Calculations on the gas-phase protolysis NbCp(CO)4 + N2H4 → Nb(NH2NH)(CO)4 + CpH with PBE0-D3(BJ)//ωB97X-D3(BJ) (remark: the same calculation in ωB97M-V missed its lab check on transition metals' reaction enthalpies) yield a ΔH_rxn at 298 K of 137.3 kJ mol⁻¹.
With ωB97M-V//ωB97X-D3(BJ), we obtain for the vapor-phase conversion of RhCl(CO)2 into RhHBrCl(CO)2 via HBr oxidative addition (remark: this method missed its lab check on transition metals' reaction enthalpies) a ΔH_rxn at 298 K of -61.8 kJ mol⁻¹, a Gibbs free energy of reaction at 100 °C and 1 bar of -8.0 kJ mol⁻¹, a Gibbs free energy of reaction at 200 °C and 1 bar of 6.8 kJ mol⁻¹, a Gibbs free energy of reaction at 300 °C and 1 bar of 21.5 kJ mol⁻¹ and a Gibbs free energy of reaction at 400 °C and 1 bar of 36.2 kJ mol⁻¹.
With PW6B95-D3(BJ)//ωB97X-D3(BJ), we obtain for the gas-phase ligand exchange TiHCpCl2 + BH3 → TiH2CpCl + BH2Cl (remark: not checked against measurements) a ΔH_rxn at 298 K of 92.7 kJ mol⁻¹.
With r²SCAN-D4//ωB97X-D3(BJ), we obtain for the gas-phase formation of GeH3N(CH3)2 and H2 from GeH4 and HN(CH3)2 by protonolysis a ΔH_rxn at 298 K of 9.1 kJ mol⁻¹.